Formula, Space group, Case, Method, Remark, Valence band maximum below the vacuum level [eV]
RaS2, C2/c, "(010) surface, 4.8 Å film", DFT-HSE06, -, 5.67
indium titanium fluoride (InTiF5), #44, "(010) facet, 13.4 Å film", DFT-HSE06, -, 7.05
HgCd2SSe2 (11-20), #156, 10.6 Å film, HISS, -, 6.41
lambda-MnO2 (001), -, 6.0 Å film, r2SCAN+rVV10, not the ground state, 6.22
MgLa2RhO6, P21/c, "(010) surface, 8.4 Å film", DFT-HSE06, doubtful: this k-mesh is coarse for a metal, 6.18
silver manganese chromium sulfide (Ag2MnCr2S6), #12, "(110) facet, 10.1 Å film", DFT-r2SCAN, -, 5.40
potassium platinum arsenide (K2PtAs2), #63, "(100) facet, 6.3 Å film", DFT (LDA), -, 1.37
Hf2SnSe5Te, Cm, "sheet, 1 layer", MS-PBEl, doubtful, 5.36
CsBH4 (001), #216, 14.4 Å film, r2SCAN+rVV10, -, 6.70
Tl4InI5, Immm, "(010) surface, 13.7 Å film", r2SCAN+rVV10, -, 5.06
yttrium molybdenum nitride (YMoN3), #26, "(110) facet, 12.1 Å film", DFT-r2SCAN, -, 6.13
Mg2CdZnTe4, R3m, "(11-20) surface, 4.5 Å film", DFT-PBEsol, -, 5.67
Pb2Mg2Se3Te (010), #1, 4.2 Å film, DFT-r2SCAN, -, 5.39
potassium strontium antimonide (KSrSb), #194, "(10-10) facet, 10.0 Å film", mTASK, -, 3.04
cadmium mercury telluride (Cd4HgTe5), #119, "(100) facet, 9.2 Å film", DFT-HSE06, -, 5.68
HgAsP (11-20), #160, 10.2 Å film, DFT-HSE06, -, 4.71
BiSb3Se4Te2, #8, "nanosheet, 1 layer", HLE17, doubtful, 6.99
TiRb2Cl4Br2 (100), #139, 7.1 Å film, DFT (LDA), -, 6.77
YAgSe2, P-3m1, "(11-20) surface, 12.1 Å film", DFT (LDA), -, 5.55
lithium barium indium chloride (LiBaInCl6), #149, "(11-20) facet, 9.9 Å film", DFT-HSE06, -, 8.23
HgAg2GeS3Te (010), #8, 4.0 Å film, DFT-HSE06, -, 6.24
HgZnSe2, Pna21, "(100) surface, 7.2 Å film", DFT-HSE06, -, 6.08
Pb4CdS3Se2, R3m, "(11-20) surface, 8.3 Å film", DFT (LDA), -, 5.01
Sc2CF2, -, nanosheet, GAM, -, 4.86
cesium chloride (CsCl2), #12, "(010) facet, 7.1 Å film", HSE03, -, 5.72
alpha-CsReO4, I41/amd, "(001) surface, 14.7 Å film", DFT-PBEsol, -, 7.43
Ac2SrS2H4 (100), #139, 8.3 Å film, DFT-r2SCAN, -, 4.19
Pb3Sn2S4Se, I4mm, "(100) surface, 6.2 Å film", DFT-HSE06, "doubtful: the cells may differ in a second way, such as a distortion that only some of them made, so their differences needn't come from the stated change", 4.45
SnGe4Si, Cm, "(010) surface, 4.1 Å film, hydrogen-capped", DFT-PBEsol, -, 4.89
VBaAsO6 (11-20), #149, 5.0 Å film, DFT-r2SCAN, -, 8.00
SrCa3Ge2, Pmc21, "(110) surface, 8.5 Å film", DFT-HSE06, -, 2.56
baryte (BaSO4), -, "(001) facet, 10.7 Å film", DFT (LDA), -, 6.51